First-principles data

formula; case; functional; remark; SOC-induced change in the optical effective mass (undoped host, rigid-band approximation, same electron concentration) [%]
β-Ga₂O₃:Si (C2/m) with [Si] = 1.6×10²¹ cm⁻³ (4.17% of the Ga sites); periodic array of neutral dopants, site beside 4 O, at the undoped r2SCAN lattice, site symmetry m; r2SCAN; the same calculation in HSE06 missed its lab check; 0.0